Computed values

Q: What does PBEsol ΔSCF on HSE06 geometries give for a Hf atom (bonded to 5 O at 1.93 to 2.77 Å and 1 Si at 2.79 Å; 1.6 Å from the defect's centre; 1.7 Å into the amorphous HfSiO4 from the interface) at an O vacancy (charge 0; 0.4 Å into the amorphous HfSiO4 from the interface) in a stack of HfSiO4 film on the Si(001) substrate (remark: atoms' shifts narrowly missed their lab check; one small model of the interface; the frozen core made Hf's shifts 21% too large in test molecules)?
A: The change in the same atom's Hf 4f binding energy on introducing the defect is -0.52 eV, the initial-state term of ΔEB(Hf 4f) relative to the same atom in the defect-free model is -0.09 eV and the ΔEB^final(Hf 4f), screening term only, vs. the same atom without the defect is -0.43 eV.